- In4PAs3 on +2.2%-strained AlIn3As4 (cation first): VASP (PBE) (remark: positive if it keeps its carrier in the second material) valence band edge offset -0.0660 eV, conduction band offset (CBO) -0.188 eV
- InP on −1%-strained AlGa3Sb4 (cation first): VASP (PBE) (remark: positive if it keeps its carrier in the second material) valence band edge offset 0.687 eV, conduction band offset (CBO) -0.521 eV
- GaInPSb on −0.65%-strained InAs (cation first): HSE06 with PBE spin-orbit shift and PBE potential alignment (remark: positive if it keeps its carrier in the second material) valence band edge offset -0.328 eV, conduction band offset (CBO) 0.318 eV
- Ga2In2AsSb3 on −0.5%-strained InAs (cation first): our DFT code (PBE) (remark: positive if it keeps its carrier in the second material) valence band edge offset -0.506 eV, conduction band offset (CBO) 0.348 eV
- Si3Ge5 on Ge at −0.1% strain: HSE06 with PBE spin-orbit shift and PBE potential alignment (remark: positive if it keeps its carrier in the second material) valence band edge offset 0.156 eV, conduction band offset (CBO) -0.113 eV
- In4P3As on +0.25%-strained GaInAs2 (cation first): our DFT code (PBE) (remark: positive if it keeps its carrier in the second material) valence band edge offset 0.284 eV, conduction band offset (CBO) 0.293 eV
- cation-initiated Mg2Cd2Se3Te-on-In2PAs heterostructure containing As–Cd atom pairs, with the substrate under −0.6% strain: VASP (PBE) (remark: positive if it keeps its carrier in the second material) valence band edge offset 0.876 eV, conduction band offset (CBO) 0.181 eV
- GaIn3P2As2 on −0.9%-strained AlGaAsSb (cation first): HSE06 with PBE spin-orbit shift and PBE potential alignment (remark: positive if it keeps its carrier in the second material) valence band edge offset 0.360 eV, conduction band offset (CBO) -0.227 eV
- MgZn3Se3Te on +0.45%-strained Ga2In2PAs3 (cation first): HSE06 with PBE spin-orbit shift and PBE potential alignment (remark: positive if it keeps its carrier in the second material) valence band edge offset 1.18 eV, conduction band offset (CBO) 0.108 eV
- AlInAs2 on +0%-strained GaInAs2 (cation first): our DFT code (LDA) (remark: positive if it keeps its carrier in the second material) valence band edge offset 0.216 eV, conduction band offset (CBO) 0.599 eV
- Al2Ga2AsSb3 on +1%-strained Ga3InAs4 (cation first): our DFT code (PBE) (remark: positive if it keeps its carrier in the second material) valence band edge offset -0.390 eV, conduction band offset (CBO) 0.344 eV
- MgZn3Se4 on +0.4%-strained Ga3InAs4 (cation first): our DFT code (r2SCAN) (remark: positive if it keeps its carrier in the second material) valence band edge offset 1.35 eV, conduction band offset (CBO) 0.175 eV